| formula | space group | case | method | remark | result |
|---|---|---|---|---|---|
| V_Ga near the SiO₂/GaN interface on the polar faces of GaN | - | GaN side of interface 1, the Ga-face (0001) of GaN facing SiO₂, 0.6 Å in, 3 N and 1 O neighbours | r2SCAN | one site in one model; a metastable level in HSE06; includes a wider rearrangement of the stack; the carrier is trapped on other atoms nearby; the same calculation in HSE06 missed its lab check | transition level above valence band of GaN (+2/+1) 0.16 eV |
| amorphous In-Zn-O with In:Zn = 5:1 | - | O atom (bonded to 3 In and 1 Zn; 2.94 Å from the defect) at an O vacancy with one H 2.3 Å away (charge -1; as H on metal; the missing O was bonded to 1 In and 2 Zn; the metals nearest to the vacant site are Zn at 1.5 Å, Zn at 1.6 Å, In at 1.8 Å, In at 3.0 Å and In at 3.7 Å) | r2SCAN | such values missed their lab check; a learned potential made the glass; it may ionize in a larger cell; metals trap two of the electrons, and in HSE06 such forms are almost never as stable as charge +1 | quadrupole coupling C_Q of ¹⁷O 1.99 MHz; field-gradient asymmetry η 0.54 |
| the reaction Al(CH3CH(CH2)CH3)2* + CuI* → Al(CH3CH(CH2)CH3)2I* + Cu* on Al/Cu-terminated η2-CuAl(001) (axes b < c < a) | - | - | rev-vdW-DF2 | this method puts whole depositions too far uphill | reaction energy (each species adsorbed separately) 0.31 eV |
| substitutional Cl at the O site in a-InGaZnO with In:Ga:Zn = 10:1:1 | - | at the oxygen site whose three bonds to indium measured 2.01, 2.12 and 2.14 Å before defect formation | DD-PBE0 | a learned potential made the glass; not checked against measurements; one site in one model; one of its charges may have a lower form; includes a lasting rearrangement of the glass | transition level below conduction band (+1/-1) -0.66 eV |
| Cl atom on Cp-precovered (1.9 nm⁻²) Co/Si-terminated CoSi(100) | - | in-plane cell area 1.56 nm² | rev-vdW-DF2 | - | net Bader charge on the adsorbate -0.57 e; work function change on adsorption 0.30 eV; highest harmonic wavenumber of the adsorbate 253 cm-1 |
| isolated slab with 6 metal-atom layers built from bulk non-polar Pbcn ZrO₂ in the (100) orientation | - | 1 O removed from each face of the 29 Å² slab cell with 2 F added for each one, indexed using cell edges of 5.0, 5.6 and 5.2 Å | r²SCAN on r²SCAN+rVV10 geometries | not checked against measurements | energy of the crystal that it was cut from relative to the bulk monoclinic (P21/c) phase 125.9 meV per cation |
| α-cristobalite SiO2(101) with 4.9 single silanols per nm² | - | band of the O-H stretch of OH bonded to B (one mode per cell) at the reacting site before the step B-O-H* + HfCl4 → B-O-HfCl3* + HCl (earlier: BCl3 binds at O-H and loses Cl as HCl, then H2O replaces the grafted group's Cl with OH, releasing HCl (twice)), 1.6 nm² cell | rev-vdW-DF2 | such values missed their lab check in r2SCAN+rVV10 | harmonic wavenumber 3684 cm-1 |
| Al₃O₃N (amorphous) | - | reaction Al-N + HCl → Al-Cl + H-N of one molecule with one Al-N bond, at one 1.97 Å bond picked for a low transition state and for a low product, with the attacked Al bonded to 2 O and 2 N, and the leaving N to 4 Al at angles of 106°, 113° and 117° to the bond | r²SCAN+rVV10 | a learned potential made the glass; other bonds change too; the molecule falls apart with no barrier; includes a lasting rearrangement of the glass | zero-point correction to the reaction energy (from the free gas and the empty glass) 0.17 eV |
| aminated monoclinic HfO2(001), with 3.8 bridging NH2 and 3.8 bridging OH per nm², then modified (added HF: 0.9 per nm²) | - | recoil ejection of F from the surface, F atom 1.60 Å below the topmost atom, with 2 F-Hf bonds to the surface, 10.18 eV recoil along the outward surface normal, 1.06 nm² cell, 0 K, single trajectory | r²SCAN molecular dynamics | the fragment may still share charge with the slab where its flight was stopped | greatest force pulling the F back 2.60 eV/Å; rise of the F at the greatest force 0.72 Å; angle of its flight from the normal (as the F comes clear) 16 degrees; kinetic energy of its lateral motion (as the F comes clear) 0.28 eV; kinetic energy of the slab (as the F comes clear) 0.98 eV; largest displacement in the slab (as the F comes clear) 2.09 Å |
| ZB gallium(III) arsenide | - | antimony incorporated on the gallium sublattice (Sb_Ga), total spin moment of 1 μB in the +1 charge state and 0 μB in the 0 charge state | HISS | such values missed their lab check | vertical emission energy if radiative (electron capture at charge +1) 0.22 eV; vertical photoionization energy (electron release from charge 0) 0.55 eV; vertical emission energy if radiative (hole capture at charge 0) 1.17 eV; vertical photoionization energy (hole release from charge +1) 1.49 eV |
| amorphous silicon oxycarbide with 9% C and no H (modelled as Si42C10O64) | - | reaction Si-O + H2S → Si-SH + H-O of one molecule with one Si-O bond, at one 1.67 Å bond picked as typical, with the attacked Si bonded to 3 O and 1 C, and the leaving O to 2 Si at an angle of 131° to the bond, before the molecule comes | r²SCAN+rVV10 | the glass is a bond-switching model | Bader charge of the attacked Si 3.09 e; Bader charge of the leaving O -1.62 e |
| H-decorated V_O near the interface between Al₂O₃ and GaN(0001) | - | 2.7 Å into amorphous Al₂O₃ from interface 1 (Ga face, (0001), of GaN) | HSE06 | one site in one model; includes a wider rearrangement of the stack; a lower structure may be missing; the passivant doesn't stay bonded at the defect; its depth differs with its charge; not checked against measurements | binding energy (positive if bound) relative to a free H atom (Fermi level at the VBM of GaN) 3.41 eV; binding energy (positive if bound) relative to a free H atom (Fermi level at mid-gap of GaN) 1.81 eV |
| RuCl₃* → RuCl₂* + Cl* on Al/Ru-terminated RuAl(110) | - | - | r²SCAN+rVV10//rev-vdW-DF2 | the same calculation in rev-vdW-DF2 missed its lab check; the slab's lower magnetic state isn't used | activation barrier from the adsorbed reactant 0.17 eV |
| aqueous-phase deprotonation reaction [TiCl(H₂O)₅]²⁺ → [TiCl(OH)(H₂O)₄]⁺ + H⁺ | - | - | r²SCAN-D4/SMD//B3LYP-D4 with no outer waters and a literature proton hydration energy | the same calculation in ωB97M-V/SMD missed its lab check; the method's mean absolute error on like measurements is 4.0 log units | pKa at 25 °C -3.1 |
| CuAu-I ordered GaInAs₂ | - | indium vacancy neighboring the hydrogen interstitial (V_In–Hᵢ), In and Ga in alternate (001) planes (the real alloy is mostly random), charge -1, Cs symmetry, local vibrational mode: the 2nd highest of 3, a bend or wag of H across its bond to As | HSE06 at r²SCAN's lattice | - | harmonic wavenumber (64-site cell, one k-point) 613 cm-1 |
| TiAlN2 | I41/amd | Cd on Al's site, an ordered alloy | r2SCAN | not checked against measurements | solution energy (against bulk Cd and bulk Al) 4.69 eV |
| stibnite Sb2S3 | Pnma | interstitial Ag | r²SCAN+rVV10 | - | distance from the Ag atom to its nearest neighbour, S (charge +3) 2.44 Å; distance from the Ag atom to its nearest neighbour, S (charge +1) 2.38 Å; distance from the Ag atom to its nearest neighbour, S (charge -1) 2.50 Å |
| amorphous mixed oxide of indium, gallium and zinc in the atomic proportions 1:4:1 | - | O atom (bonded to 2 In and 1 Ga at 1.82 to 2.48 Å), quenched, defect-free, sample ID 7 | LAK on r²SCAN geometries | such values missed their lab check; a learned potential made the glass; the sign means little, as η is near 1 | quadrupole coupling C_Q of ¹⁷O 4.49 MHz |
| magnesium-doped Hf₀.₂₅Zr₀.₇₅O₂, monoclinic P21/c polymorph, 6.25% cation-site substitution, 3.12% of O sites vacant as compensation | - | zero external stress, random alloy modelled by one Zr₂₃Hf₇Mg₂O₆₂ SQS | r²SCAN+rVV10 | - | mean Bader charge of Mg 1.77 e; mean Bader charge of Zr 2.67 e; mean Bader charge of Hf 2.72 e; mean Bader charge of O -1.36 e |
| bare Co(0001) | - | C atom (in C11H10Co2O5; bonded to O and Co, and to 3 Co of the surface; one of 3 alike) of the adsorbed product of the step CCTBA → CO* + C11H10Co2O5* (CCTBA dissociates at its Co-C bond), coverage 1.19 per nm² | r²SCAN ΔSCF on r²SCAN+rVV10 geometries | not checked against measurements; the product may have lower forms | core-level C 1s binding-energy shift (relative to C bonded to O and Co in gaseous CCTBA, a mean over 6 such atoms, after adding the adsorbate-free surface's work function) -2.69 eV; initial-state part of the C 1s shift (relative to C bonded to O and Co in gaseous CCTBA, a mean over 6 such atoms, after adding the adsorbate-free surface's work function) 0.25 eV; final-state (screening) part of the C 1s shift (relative to C bonded to O and Co in gaseous CCTBA, a mean over 6 such atoms, after adding the adsorbate-free surface's work function) -2.94 eV |
| Al(N(CH3)2)3 adsorbed on Al-terminated θ-CuAl2(001) precovered with 6.6 I per nm² | - | in-plane cell area 1.83 nm² | optB88-vdW//rev-vdW-DF2 | the same calculation in rev-vdW-DF2 missed its lab check on clean surfaces | adsorption energy (negative if bound) -0.98 eV |
| amorphous In-Ga-O with In:Ga = 1:1 | - | O atom (bonded to 2 In and 2 Ga; 3.05 Å from the defect) at interstitial H (charge -1; as H on metal; nearest metals Ga at 1.8 Å, In at 2.1 Å, In at 2.3 Å, In at 3.0 Å and Ga at 3.3 Å) | HSE06 on r²SCAN geometries | such values missed their lab check; a learned potential made the glass; usually not the lowest form at this charge | quadrupole coupling C_Q of ¹⁷O -2.78 MHz |
| the reaction SiBr(CH3)2* → SiBrCH3* + CH3* on W(110) | - | - | harmonic transition-state theory on optB88-vdW//rev-vdW-DF2 | the same calculation in rev-vdW-DF2 missed its lab check on barriers | log10 of the forward rate constant in s⁻¹ (200 °C) 6.9; log10 of the forward rate constant in s⁻¹ (300 °C) 7.8; log10 of the forward rate constant in s⁻¹ (400 °C) 8.4; log10 of the backward rate constant in s⁻¹ (300 °C, per site at unit coverages) 10.6 |
| alpha-aluminium oxide | R3̄c | hafnium incorporated on the aluminum sublattice neighboring the hydrogen interstitial (Hf_Al–Hᵢ), total magnetic moment 0 μB for q = +2 and 1 μB for q = +1, metastable configuration at q = +2 | HISS + one-dimensional multiphonon theory with HSE06 coupling | one charge is never the lowest (negative U); the pair isn't bound at some charges; one vibration describes it poorly; depends on where the coupling is taken; such values missed their lab check badly, and real capture can be far faster | direct multiphonon capture cross-section at 300 K (hole capture at charge +1) 7.1e-19 cm² |
| amorphous In-Ga-Zn oxide (In:Ga:Zn = 1:3:6) | - | Ga atom (bonded to 4 O; 3.75 Å from the defect) at an O vacancy (charge 0; the missing O was bonded to 1 Ga and 3 Zn; nearest metals Ga at 1.4 Å, Zn at 1.7 Å, Zn at 1.8 Å, Zn at 2.5 Å and Zn at 3.5 Å) | LAK on r²SCAN geometries | such values missed their lab check; a learned potential made the glass; the sign means little, as η is near 1 | quadrupole coupling C_Q of ⁷¹Ga 15.7 MHz |
| migration of the O atom deeper into Pt at its (111) surface | - | 14.8 O/nm² (7/cell), weakest-bound adatom, surface → subsurface (≤ 2.15 Å deep), most stable site of each, rest on the surface | BEEF-vdW on rescaled rev-vdW-DF2 geometries | not checked against measurements; metastable, as a structure with a displaced host atom lies over 1 eV lower; the saddle leads to a state with a displaced host atom; not the effective barrier, as the route passes a lower minimum that would trap the atom | energy of the saddle point relative to the starting site (without zero-point energy) 0.24 eV |
| amorphous In-Ga oxide (In:Ga = 3:1) | - | O atom (bonded to 2 In and 2 Ga; 2.44 Å from the defect) at an O vacancy holding one H (charge +1; as H on metal; the missing O was bonded to 3 In and 1 Ga; nearest metals Ga at 2.0 Å, In at 2.1 Å, In at 2.2 Å, In at 2.4 Å and In at 3.6 Å) | r2SCAN | not checked against measurements; a learned potential made the glass; without the cell's charged background, about 0.2 eV higher per unit of positive charge; with the core hole its sign may differ | initial-state O 1s binding-energy shift (relative to its element's mean in the defect-free film) 0.20 eV; initial-state O 1s binding-energy shift (relative to the same atom without the defect) 0.38 eV |
| elementary step Si₃H₈* → SiH₃SiHSiH₃* + H* on the Si-terminated (101̄2) surface of TaSi₂ at a preadsorbed Si coverage of 11.8 nm⁻² | - | in-plane cell area 1.53 nm² | harmonic transition-state theory on optB88-vdW//rev-vdW-DF2 | the same calculation in rev-vdW-DF2 missed its lab check on clean surfaces' barriers | log10 of the forward rate constant in s⁻¹ (200 °C) 6.3; log10 of the forward rate constant in s⁻¹ (300 °C) 7.2; log10 of the forward rate constant in s⁻¹ (400 °C) 7.9; log10 of the backward rate constant in s⁻¹ (300 °C, per site at unit coverages) -2.5; log10 of the reaction probability per collision from the gas (300 °C) -3.0 |
| F/NH-terminated a-Si₃N₄ (4.3 F/nm², 4.3 NH/nm²) | - | etch step (*N)SiF3 + HF(g) + H2O(g) → *NH + H2O(g) + SiF4(g) (HF breaking the last Si-N back bond, with H2O as the proton's relay; once the site has reacted with 2 HF), Si site, reactant r(Si-F) = 1.57, 1.57, 1.58 Å and r(Si-N) = 1.68 Å, rupture of the 1.68 Å bond, A_cell = 1.16 nm² | r²SCAN+rVV10 | not checked against measurements; one patch of a glass that a learned potential made; one site of one small amorphous model; the reference surface relaxed to a lower form; the surface is metastable, as it has a lower form | co-adsorption energy of both molecules before reaction (negative if bound) -1.20 eV |
| MgZnO2 | Pmc21 | Co on Mg's site, an ordered alloy | DD-RSH-CAM | - | distance from the Co atom to its nearest neighbour, O (charge +3) 1.78 Å; displacement of the Co atom from the lattice site (charge +3) 0.02 Å; distance from the Co atom to its nearest neighbour, O (charge +1) 1.86 Å; displacement of the Co atom from the lattice site (charge +1) 0.02 Å; distance from the Co atom to its nearest neighbour, O (charge 0) 1.99 Å; displacement of the Co atom from the lattice site (charge 0) 0.00 Å |
| monoclinic gallia | - | vanadium incorporated on the gallium sublattice, octahedral Ga site, +2 charge state, phonon-carrier scattering neglected, defect concentration 1×10²⁰ cm⁻³, 300 K, RTA | PBEsol (partly with r²SCAN force constants) + T-matrix and Boltzmann transport | the same calculation in r2SCAN missed its lab check on dopants that give free carriers; the defect's scattering is probably a little low; the change in the bonds probably reaches beyond the atoms calculated | phonon frequency (below which 50% of the heat is carried) 2.0 THz; phonon mean free path (below which 50% of the heat is carried) 65 nm |
| ligand-exchange equilibrium [Sb(OH)₆]⁻ + C₂H₄O₂ ⇌ [Sb(C₂H₃O₂)(OH)₅]⁻ + H₂O in water | - | ligand, in any protonation state: acetate | ωB97M-V/SMD//B3LYP-D4 with 12 explicit outer waters | not checked against measurements, and ωB97M-V/SMD's mean absolute error on binding constants is 2.5 log units | log10 of the equilibrium constant at 25 °C 2.2; standard Gibbs energy of reaction at 25 °C -12.6 kJ/mol |